Simulation summary

At the DFT-PBEsol level, the (110) surface of MgLa2O4 (Cmce) (10.0 Å film) shows an electron affinity (EA) of 1.57 eV.